Calculated properties

Within DFT-PBEsol, Pb3CdTeS3 (No. 47) (remark: doubtful: the cell and its end members may not have kept one structure) is found to have an energy of mixing from Pb3CdS4 and Pb3CdTe4 in the Pmmm structure of 69.55 meV/atom.